compound	space group	method	result
ScZrAuZn	#25	r2SCAN	quadrupole coupling size (Zr) 4.44 MHz; highest NQR line (Zr) 1.24 MHz
NiCu6Ga	#139	r2SCAN	quadrupole coupling size (Ga) 9.02 MHz; highest NQR line (Ga) 4.51 MHz